compound; space group; case; functional; electronic DOS in a window of about ±0.2 eV centered on the Fermi energy [states/eV per atom]
ordered Hf0.5Ti0.5Si(010); P21/m, no. 11; 7.3 Å film; LDA; 0.581
intermetallic AuCdSn2(10-10); P-3m1, no. 164; 7.8 Å film; PBEsol; 0.384